First-principles data

Crystal  Symmetry  Method  Result
ordered Cd0.75Zn0.25O  Pmn21  DFT-r2SCAN  4d-projected electron count per Cd site in the occupied bands 9.9; barycentre of the filled part of the Cd 4d band referenced to the valence band edge Ev -6.70 eV; 3d-projected electron count per Zn site in the occupied bands 9.9; barycentre of the filled part of the Zn 3d band referenced to the valence band edge Ev -4.30 eV; 2p-projected electron count per O site in the occupied bands 5.3; barycentre of the filled part of the O 2p band referenced to the valence band edge Ev -2.25 eV
F1 O4 Sb3  P21/c  DFT-r2SCAN  bulk modulus 24 GPa
Au4 Ga1 La2 Si3  P-4m2  DFT-r2SCAN  avg. Bader charge (La) 1.63 e; avg. Bader charge (Au) -1.14 e; avg. Bader charge (Ga) 0.39 e; avg. Bader charge (Si) 0.31 e
Am1 C1 Cl1 N2  P21/m  DFT-r2SCAN  opposite-spin valence band edge below the VBM 1.08 eV; opposite-spin conduction band edge above the CBM 2.66 eV